With r2SCAN meta-GGA, we obtain for intermetallic Cu2Au6Ga in P4_2/mnm an imaginary part of the interband dielectric function at 3 eV of 8.8 and an imaginary part of the interband dielectric function at 5 eV of 5.6. Calculations on ordered In0.2Ga0.8 in Fmmm with r2SCAN meta-GGA yield an imaginary part of the interband dielectric function at 3 eV of 4.9 and an imaginary part of the interband dielectric function at 5 eV of 1.0. With r2SCAN meta-GGA, we obtain for β-LuAlB4 an imaginary part of the interband dielectric function at 0.5 eV of 67, an imaginary part of the interband dielectric function at 0.75 eV of 38, an imaginary part of the interband dielectric function at 1 eV of 21, an imaginary part of the interband dielectric function at 1.25 eV of 15, an imaginary part of the interband dielectric function at 1.5 eV of 14 and an imaginary part of the interband dielectric function at 2 eV of 11. Calculations on intermetallic Hf2RhAu6 in C2/m with r2SCAN meta-GGA yield an imaginary part of the interband dielectric function at 3 eV of 17 and an imaginary part of the interband dielectric function at 5 eV of 8.7. Calculations on the palladium tin selenide PdSnSe2 in Pmn2_1 with r2SCAN meta-GGA yield an imaginary part of the interband dielectric function at 3 eV of 16 and an imaginary part of the interband dielectric function at 5 eV of 7.3. Calculations on V12RhGe3 in Pmmm with r2SCAN meta-GGA yield an imaginary part of the interband dielectric function at 3 eV of 19 and an imaginary part of the interband dielectric function at 5 eV of 9.6. Calculations on intermetallic TiRh2 in Pnma with r2SCAN meta-GGA yield an imaginary part of the interband dielectric function at 0.5 eV of 95, an imaginary part of the interband dielectric function at 0.75 eV of 52, an imaginary part of the interband dielectric function at 1 eV of 44, an imaginary part of the interband dielectric function at 1.25 eV of 43, an imaginary part of the interband dielectric function at 1.5 eV of 36 and an imaginary part of the interband dielectric function at 2 eV of 29. Calculations on intermetallic Zr4W3 in P6/mmm with r2SCAN meta-GGA yield an imaginary part of the interband dielectric function at 0.5 eV of 72, an imaginary part of the interband dielectric function at 0.75 eV of 47, an imaginary part of the interband dielectric function at 1 eV of 45, an imaginary part of the interband dielectric function at 1.25 eV of 49, an imaginary part of the interband dielectric function at 1.5 eV of 38 and an imaginary part of the interband dielectric function at 2 eV of 31. Calculations on the calcium copper indium germanide Ca3CuIn3Ge2 in P-62m with r2SCAN meta-GGA yield an imaginary part of the interband dielectric function at 0.5 eV of 9.5, an imaginary part of the interband dielectric function at 0.75 eV of 9.9, an imaginary part of the interband dielectric function at 1 eV of 30, an imaginary part of the interband dielectric function at 1.25 eV of 42, an imaginary part of the interband dielectric function at 1.5 eV of 32 and an imaginary part of the interband dielectric function at 2 eV of 35. Calculations on intermetallic La2Cu5Al5 in Pmmm with r2SCAN meta-GGA yield an imaginary part of the interband dielectric function at 0.5 eV of 33, an imaginary part of the interband dielectric function at 0.75 eV of 20, an imaginary part of the interband dielectric function at 1 eV of 19, an imaginary part of the interband dielectric function at 1.25 eV of 23, an imaginary part of the interband dielectric function at 1.5 eV of 28 and an imaginary part of the interband dielectric function at 2 eV of 23. Calculations on intermetallic BaMg9Ga3 in C2/m with r2SCAN meta-GGA yield an imaginary part of the interband dielectric function at 0.5 eV of 113, an imaginary part of the interband dielectric function at 0.75 eV of 81, an imaginary part of the interband dielectric function at 1 eV of 58, an imaginary part of the interband dielectric function at 1.25 eV of 47, an imaginary part of the interband dielectric function at 1.5 eV of 36 and an imaginary part of the interband dielectric function at 2 eV of 21. Calculations on intermetallic Sc2Ni9Al in P4/mmm with r2SCAN meta-GGA yield an imaginary part of the interband dielectric function at 0.5 eV of 47, an imaginary part of the interband dielectric function at 0.75 eV of 40, an imaginary part of the interband dielectric function at 1 eV of 36, an imaginary part of the interband dielectric function at 1.25 eV of 35, an imaginary part of the interband dielectric function at 1.5 eV of 37 and an imaginary part of the interband dielectric function at 2 eV of 31. With r2SCAN meta-GGA, we obtain for intermetallic HfNi4Au in F-43m an imaginary part of the interband dielectric function at 0.5 eV of 51, an imaginary part of the interband dielectric function at 0.75 eV of 90, an imaginary part of the interband dielectric function at 1 eV of 55, an imaginary part of the interband dielectric function at 1.25 eV of 49, an imaginary part of the interband dielectric function at 1.5 eV of 36 and an imaginary part of the interband dielectric function at 2 eV of 23. Calculations on the praseodymium rhodium carbide PrRhC2 in Amm2 with r2SCAN meta-GGA yield an imaginary part of the interband dielectric function at 3 eV of 9.8 and an imaginary part of the interband dielectric function at 5 eV of 7.7. With r2SCAN meta-GGA, we obtain for Ni6GeSi in P4/mmm an imaginary part of the interband dielectric function at 0.5 eV of 21, an imaginary part of the interband dielectric function at 0.75 eV of 38, an imaginary part of the interband dielectric function at 1 eV of 66, an imaginary part of the interband dielectric function at 1.25 eV of 80, an imaginary part of the interband dielectric function at 1.5 eV of 56 and an imaginary part of the interband dielectric function at 2 eV of 29. With r2SCAN meta-GGA, we obtain for intermetallic Y4Ni3Ag in Pmm2 an imaginary part of the interband dielectric function at 0.5 eV of 48, an imaginary part of the interband dielectric function at 0.75 eV of 45, an imaginary part of the interband dielectric function at 1 eV of 34, an imaginary part of the interband dielectric function at 1.25 eV of 29, an imaginary part of the interband dielectric function at 1.5 eV of 23 and an imaginary part of the interband dielectric function at 2 eV of 18.